At the RPBE on r²SCAN geometries level, P on Ti's site in amorphous Ti38B25N37 (mean over sites) (remark: not checked against measurements; a learned potential made the glass; some hops don't start from their lowest state; sites were chosen for an easy hop of the host's atom) shows a jump barrier into an adjacent titanium vacancy of 1.14 eV.

According to PBEsol on r²SCAN geometries, Be on Ti's site in amorphous Ti38B25N37 (mean over sites) (remark: not checked against measurements; a learned potential made the glass; some hops don't start from their lowest state; sites were chosen for an easy hop of the host's atom) has a jump barrier into an adjacent titanium vacancy of 0.27 eV.

According to r²SCAN, Sb on Ti's site in amorphous Ti47N33O20 (mean over sites) (remark: not checked against measurements; a learned potential made the glass; some hops don't start from their lowest state; sites were chosen for an easy hop of the host's atom) has a jump barrier into an adjacent titanium vacancy of 0.33 eV.

According to PBEsol on r²SCAN geometries, B at an Ti site in a-Ti₄₂Si₈N₅₀ (mean over sites) (remark: not checked against measurements; a learned potential made the glass; some hops don't start from their lowest state; sites were chosen for an easy hop of the host's atom) has a jump barrier into an adjacent titanium vacancy of 0.53 eV.